Simulation summary

Pu2TaRh9 (space group No. 164)
functional: PBEsol
compression modulus: 256 GPa

ScHf2Zn9 (space group No. 12)
functional: PBEsol
compression modulus: 111 GPa

Cd4HgS4Te (space group No. 8)
functional: Stillinger-Weber (force field)
compression modulus: 58 GPa

RhPd4Ni4 (space group No. 139)
functional: PBEsol
compression modulus: 214 GPa

CoSeBr (space group No. 12)
functional: r2SCAN+rVV10
compression modulus: 37 GPa

W4Mo3 (space group No. 160)
functional: EAM (force field)
compression modulus: 294 GPa

BaRa3F8 (space group No. 221)
functional: HISS
compression modulus: 57 GPa

MnRuIrGe (space group No. 216)
functional: PBEsol
compression modulus: 255 GPa

CuAgCr2Sn2Se8 (space group Imm2)
functional: PET-OMat-S (machine-learned potential)
compression modulus: 60 GPa

Zr3CuAl3Si2 (space group No. 189)
functional: PBEsol
compression modulus: 136 GPa

W3Fe4Ga (space group Pmmm)
functional: r2SCAN
compression modulus: 201 GPa

BaCaSnP2 (space group No. 36)
functional: MACE-MPA-0 (machine-learned potential)
compression modulus: 42 GPa

MoPd7Rh (space group No. 42)
functional: MACE-MPA-0 (machine-learned potential)
compression modulus: 180 GPa

Cd3Zn3S4Se2 (space group No. 8)
functional: PET-OMat-S (machine-learned potential)
compression modulus: 55 GPa

MgBe3Po4 (space group No. 215)
functional: PET-MAD-S 1.6 (machine-learned potential)
compression modulus: 42 GPa

Fe5Pt4Ni7 (space group No. 47)
functional: PBEsol
compression modulus: 230 GPa

MgIn2S2Te2 (space group No. 5)
functional: HSE06
compression modulus: 28 GPa

Ta4Re3Ir (space group Pmmm)
functional: PET-OMAD-S (machine-learned potential)
compression modulus: 277 GPa

Co2Cu5 (space group No. 139)
functional: PBEsol
compression modulus: 182 GPa

CdSiSb2 (space group I-42d)
functional: PBEsol
compression modulus: 52 GPa

Cs6BiSbTe6 (space group R3m)
functional: MACE-MPA-0+D3(BJ) (machine-learned potential)
compression modulus: 11 GPa

Hf5ZrRu6 (space group No. 65)
functional: PET-OMat-S (machine-learned potential)
compression modulus: 192 GPa

Ca2LaInSe4 (space group No. 10)
functional: PBEsol
compression modulus: 46 GPa

MgAg2SiTe4 (space group No. 121)
functional: PBEsol
compression modulus: 47 GPa

LaRu2SiAs (space group No. 107)
functional: PET-OMAD-S (machine-learned potential)
compression modulus: 130 GPa

Nb3V3Mo6Si4 (space group No. 1)
functional: PET-MAD-S 1.6 (machine-learned potential)
compression modulus: 192 GPa

Mg2Cd3S4Se (space group No. 44)
functional: PBEsol
compression modulus: 58 GPa

Zr6In2N (space group No. 225)
functional: PET-OMAD-S (machine-learned potential)
compression modulus: 114 GPa

Pt7Cu2 (space group No. 162)
functional: PET-OMAD-S (machine-learned potential)
compression modulus: 242 GPa

NaAlPo2 (space group No. 140)
functional: PET-MAD-S 1.6+D3(BJ) (machine-learned potential)
compression modulus: 24 GPa

La2SbSe (space group No. 166)
functional: PBEsol
compression modulus: 66 GPa

AlN (space group P42/mnm)
functional: PBEsol
compression modulus: 190 GPa
experimental value: AlN (wurtzite, P63mc): bulk modulus = 210 GPa (300 K, adiabatic, derived from single-crystal stiffnesses)